Computed values

When the (21-31) surface of Zr2MnFe3 in R-3m is calculated with r²SCAN, the γ_surf is 2.43 J/m^2.